Simulation summary

hydroxylated monoclinic ZrO2(-111), with 4.5 bridging OH per nm², O atom (bonded to H and O, and to Zr of the surface; donating an H bond to O) of intact adsorbed H2O2, coverage 0.75 per nm² | r2SCAN+rVV10 (remark: at best metastable, as a reacted form is lower; a bond of the surface opens) | bond length O-H 1.05 Å | bond length O-O 1.45 Å | bond length O-Zr (to the surface) 2.28 Å | hydrogen-bond length from H to its acceptor (donated to O) 1.44 Å | height above the adsorbate-free surface's top heavy atom 0.9 Å
wurtzite ZnO doped with Ga (12.5% of cation sites), charge-compensated by cation vacancies (6.25% of cation sites), σ = 0, single SQS configuration, Zn39Ga6O48 | r2SCAN+rVV10 | effective coordination number of Zn 3.9 | mean bond length of Zn 1.963 Å | effective coordination number of Ga 4.0 | mean bond length of Ga 1.866 Å | effective coordination number of O 3.7 | mean bond length of O 1.946 Å